First-principles data

amorphous GaZnO_x (Ga/Zn = 5/1), Ga atom (bonded to 4 O; to 5 O without the defect; 3.74 Å from the defect) at an O vacancy holding two H (charge +2; as one H on metal and a hydroxyl; the missing O was bonded to 3 Ga; nearest metals Ga at 1.6 Å, Ga at 2.6 Å, Ga at 3.0 Å, Ga at 3.3 Å and Ga at 3.3 Å) | LAK on r2SCAN geometries (remark: such values missed their lab check; a learned potential made the glass; the sign means little, as η is near 1) | ⁷¹Ga QCC (C_Q) -12.9 MHz
amorphous InGaO_x (In/Ga = 1/2), Ga atom (bonded to 5 O; 3.92 Å from the defect) at interstitial H (charge -1; as a hydroxyl; nearest metals Ga at 2.5 Å, Ga at 2.6 Å, In at 2.7 Å, In at 3.2 Å and Ga at 3.2 Å) | r2SCAN meta-GGA (remark: such values missed their lab check; a learned potential made the glass; metals trap two of the electrons, and in HSE06 such forms are almost never as stable as charge +1) | ⁷¹Ga QCC (C_Q) -17.5 MHz | asymmetry η_Q of the quadrupole coupling tensor 0.44
amorphous GaZnO_x (Ga/Zn = 1/2), Ga atom (bonded to 4 O; 3.12 Å from the defect) at an O vacancy (charge +2; the missing O was bonded to 1 Ga and 3 Zn; nearest metals Zn at 2.1 Å, Zn at 2.3 Å, Zn at 2.5 Å, Ga at 3.1 Å and Zn at 3.3 Å) | r2SCAN meta-GGA (remark: such values missed their lab check; a learned potential made the glass; includes a lasting rearrangement of the glass) | ⁷¹Ga QCC (C_Q) 36.7 MHz | asymmetry η_Q of the quadrupole coupling tensor 0.49
amorphous GaZnO_x (Ga/Zn = 2/1), Ga atom (bonded to 5 O; 3.59 Å from the defect) at an O vacancy holding one H (charge -1; as H on metal; the missing O was bonded to 2 Ga and 1 Zn; nearest metals Ga at 1.6 Å, Zn at 1.8 Å, Ga at 3.1 Å, Zn at 3.4 Å and Ga at 3.5 Å) | LAK on r2SCAN geometries (remark: such values missed their lab check; a learned potential made the glass; metals trap two of the electrons) | ⁷¹Ga QCC (C_Q) 12.7 MHz
amorphous InGaO_x (In/Ga = 3/1), Ga atom (bonded to 4 O; 3.74 Å from the defect) at an O vacancy (charge 0; the missing O was bonded to 3 In and 1 Ga; nearest metals In at 1.8 Å, In at 2.0 Å, Ga at 2.1 Å, In at 2.7 Å and Ga at 3.7 Å) | r2SCAN meta-GGA (remark: such values missed their lab check; a learned potential made the glass; it may ionize in a larger cell) | ⁷¹Ga QCC (C_Q) 22.5 MHz | asymmetry η_Q of the quadrupole coupling tensor 0.88
amorphous GaZnO_x (Ga/Zn = 1/1), Ga atom (bonded to 4 O; 3.31 Å from the defect) at interstitial H (charge -1; as H on metal; nearest metals Zn at 1.7 Å, Zn at 1.7 Å, Zn at 2.8 Å, Zn at 3.1 Å and Ga at 3.2 Å) | r2SCAN meta-GGA (remark: such values missed their lab check; a learned potential made the glass; usually not the lowest form at this charge) | ⁷¹Ga QCC (C_Q) -4.5 MHz | asymmetry η_Q of the quadrupole coupling tensor 0.66
amorphous InGaZnO4 (cooled at 3 K/ps), Ga atom (bonded to 4 O; 3.67 Å from the defect) at an O vacancy (charge +2; the missing O was bonded to 1 In, 1 Ga and 1 Zn; nearest metals In at 2.1 Å, Ga at 2.4 Å, Zn at 2.7 Å, Ga at 3.6 Å and Ga at 3.7 Å) | LAK on r2SCAN geometries (remark: such values missed their lab check; a learned potential made the glass; includes a lasting rearrangement of the glass; the sign means little, as η is near 1) | ⁷¹Ga QCC (C_Q) -19.2 MHz
amorphous InGaO_x (In/Ga = 1/5), Ga atom (bonded to 4 O; 2.66 Å from the defect) at interstitial H (charge +1; as a hydroxyl; nearest metals Ga at 2.4 Å, Ga at 2.5 Å, In at 2.5 Å, Ga at 2.7 Å and Ga at 3.3 Å) | HSE06 on r2SCAN geometries (remark: such values missed their lab check; a learned potential made the glass) | ⁷¹Ga QCC (C_Q) -19.7 MHz
amorphous InGaZnO_x (In/Ga/Zn molar ratio 1/4/1), Ga atom (bonded to 5 O; 2.83 Å from the defect) at interstitial H (charge -1; as a hydroxyl; nearest metals Zn at 2.4 Å, Ga at 2.4 Å, Ga at 2.4 Å, Ga at 2.5 Å and Ga at 2.7 Å) | HSE06 on r2SCAN geometries (remark: such values missed their lab check; a learned potential made the glass; metals trap two of the electrons, and in HSE06 such forms are almost never as stable as charge +1; includes a lasting rearrangement of the glass) | ⁷¹Ga QCC (C_Q) 12.5 MHz
amorphous GaZnO_x (Ga/Zn = 1/5), Ga atom (bonded to 4 O at 1.82 to 1.88 Å), pristine structure from quench run 5 | r2SCAN with semicore states (remark: such values missed their lab check; a learned potential made the glass) | ⁷¹Ga QCC (C_Q) 12.2 MHz
amorphous InGaO_x (In/Ga = 2/1), Ga atom (bonded to 4 O; 3.80 Å from the defect) at interstitial H (charge -1; as a hydroxyl; nearest metals In at 2.4 Å, In at 2.5 Å, In at 2.5 Å, In at 2.9 Å and Ga at 3.2 Å) | LAK on r2SCAN geometries (remark: such values missed their lab check; a learned potential made the glass; it may ionize in a larger cell; metals trap two of the electrons, and in HSE06 such forms are almost never as stable as charge +1; includes a lasting rearrangement of the glass) | ⁷¹Ga QCC (C_Q) 4.1 MHz
amorphous Ga₂O₃, Ga atom (bonded to 4 O; 3.77 Å from the defect) at an O vacancy (charge +2; the missing O was bonded to 2 Ga; nearest metals Ga at 2.5 Å, Ga at 2.9 Å, Ga at 3.2 Å, Ga at 3.4 Å and Ga at 3.6 Å) | r2SCAN meta-GGA (remark: such values missed their lab check; a learned potential made the glass; includes a lasting rearrangement of the glass) | ⁷¹Ga QCC (C_Q) -17.9 MHz | asymmetry η_Q of the quadrupole coupling tensor 0.25